r2SCAN+U predicts that Ba<sub>2</sub>CuScO<sub>4</sub> (space group #123) has a cell volume per atom of 17.0 Å^3/atom.

r²SCAN predicts that Zn<sub>2</sub>InGaO<sub>5</sub> (space group #160) has a rigidity modulus of 56 GPa and a Young's modulus E of 151 GPa.

the study of a defect in DD-RSH-CAM (with r2SCAN's lattice and size correction) predicts that interstitial Ni in zinc-blende GaN (space group F-43m) has a deepest defect level from the nearest band edge (DD-RSH-CAM) of 1.23 eV.

r2SCAN+rVV10 gives antiperovskite Ti<sub>3</sub>InN a density of 6.18 g/cm3, a decomposition energy ΔE<sub>d</sub> (compound minus competing phases) of 27 meV per atom, an atomization energy per atom of 5.45 eV/atom and a total density of states (TDOS) at E<sub>F</sub> of 0.45 per eV per atom. As measured, it has a density of 6.15 g/cm³ (cubic, X-ray density).

r2SCAN+U gives Bi2MgMnO6 (space group R3) a density of 8.24 g/cm3 and a decomposition energy ΔE<sub>d</sub> (compound minus competing phases) of 11 meV per atom.

r²SCAN gives an ordered Mg<sub>0.25</sub>Zn<sub>0.75</sub>O(010) slab (space group #31) a VBM depth below vacuum of 6.16 eV.

r²SCAN gives Zn<sub>3</sub>SeS<sub>2</sub> (space group #44) a density of 4.56 g/cm3, a decomposition energy ΔE<sub>d</sub> (compound minus competing phases) of 6 meV per atom and an atomization energy per atom of 3.07 eV/atom.

r²SCAN predicts that a Nb<sub>2</sub>IrB<sub>2</sub>(031) slab (space group #58) has a work function φ of 4.44 eV.

r²SCAN gives In<sub>31</sub>VN<sub>32</sub> (space group #221) a density of 8.41 g/cm3, a decomposition energy ΔE<sub>d</sub> (compound minus competing phases) of 188 meV per atom, an atomization energy per atom of 3.58 eV/atom and a total density of states (TDOS) at E<sub>F</sub> of 0.01 per eV per atom.

r²SCAN predicts that Sc3SiN (space group P4/mbm) has a density of 3.60 g/cm3, a decomposition energy ΔE<sub>d</sub> (compound minus competing phases) of 66 meV per atom, an atomization energy per atom of 5.55 eV/atom and a total density of states (TDOS) at E<sub>F</sub> of 0.60 per eV per atom.

HSE06 predicts that La<sub>9</sub>Al<sub>5</sub>S<sub>21</sub> (space group #173) has a net spin moment of 0.00 μ_B/atom.

r²SCAN gives a HfIr<sub>3</sub>(221) slab (space group #221) a γ<sub>surf</sub> of 2.93 J/m2.

r2SCAN+rVV10 gives Mn<sub>2</sub>VGe (space group #225) a cell volume per atom of 13.7 Å^3/atom.

r2SCAN+U predicts that the (121) surface of BeCr2O4 (space group Pnma) has a γ<sub>surf</sub> of 2.06 J/m2.

r2SCAN+D4 predicts that ZrTe<sub>3</sub> (space group #11) has a rigidity modulus of 17 GPa and a Young's modulus E of 43 GPa.

r²SCAN predicts that a Fe<sub>2</sub>Al<sub>3</sub>Si(100) slab (space group #227) has a γ<sub>surf</sub> of 1.69 J/m2.